Cd3In2GeO8 (Cm) (+2.25% biaxial strain in the (001) plane) was studied in PBE, where its energy relative to the unstrained cell equals 4.934 meV/atom and its mean in-plane stress, positive in tension equals 2.292 GPa. Within LDA, As2O5 (Fdd2) (+2.4% biaxial strain in the (100) plane, other dimensions held) is found to have an energy relative to the unstrained cell of 3.611 meV/atom and a mean in-plane stress, positive in tension of 1.597 GPa.